First-principles data

Task: estimate the HSE06+D3(BJ) result for Sr3In2O4Te2 in R-3m (at p = 3 GPa) (remark: doubtful: it relaxed to a cell whose proportions differ from the given one's by over 8%).
Answer: density of states within about 0.4 eV of the Fermi level 0.162 states/eV per atom

Task: estimate the r²SCAN result for Pt3Ni3PdSi2 in I-4m2 (at 6 GPa).
Answer: density of states within about 0.2 eV of the Fermi level 0.750 states/eV per atom

Q: What does r2SCAN+D3(BJ) give for InSeCl7 in P1?
A: The volume is 28 Å³ per atom.

Q: What does LDA give for AgZn2AlTe4 in I-42m?
A: The volume is 29 Å³ per atom.

Task: estimate the MACE-MPA-0 (machine-learned potential) result for Co7Pb in I4/mmm (remark: without LO-TO splitting).
Answer: highest zone-center phonon frequency 215 cm⁻¹

Q: What does mTASK give for CaB4O7 in Cmcm (+2.4% (001) biaxial strain)?
A: The calculated band gap is 9.2 eV.

Q: What does HSE06 give for BaRh3Zn2 in P6/mmm (-3.6% biaxial strain in the (0001) plane, other dimensions held)?
A: The energy relative to the unstrained cell is 40.31 meV/atom and the mean in-plane stress, positive in tension is -10.87 GPa.

Task: estimate the HSE06+D3 result for SiP2O6F2 in P-3 (-0.75% biaxial strain in the (0001) plane).
Answer: calculated band gap 8.6 eV

Q: What does r2SCAN+SOC give for Au2CuIn in P4/mmm?
A: The density of states within about 0.2 eV of the Fermi level is 0.284 states/eV per atom and the mean Fermi velocity is 11.61 10⁵ m/s.

Task: estimate the PET-OMat-S (machine-learned potential) result for Hf2N2Se in P63/mmc (remark: without LO-TO splitting).
Answer: highest zone-center phonon frequency 641 cm⁻¹

Q: What does PET-OMat-S (machine-learned potential) give for VNi7 in Fm-3m?
A: The longitudinal speed of sound in a polycrystal is 6.089 km/s, the transverse speed of sound in a polycrystal is 3.244 km/s and the elastic Debye temperature is 485.9 K.

Q: What does mBEEF give for WMoS6 in P3m1?
A: The calculated smallest direct gap is 0.148 eV.